Computed values

compound; symmetry; case; theory; remark; net moment [μB per atom]
PbCaRu2O6; I-42m; -3% uniaxial strain along [100], other dimensions held; PBE; -; 0.33
Ti4TaN5; P-6m2; -; PBEsol; doubtful; 0.16
FeTe; Cmcm; on the lattice of VTe; WC; -; 0.00
AlCoRu; Cmcm; +1% (001) biaxial strain; PBEsol; -; 0.65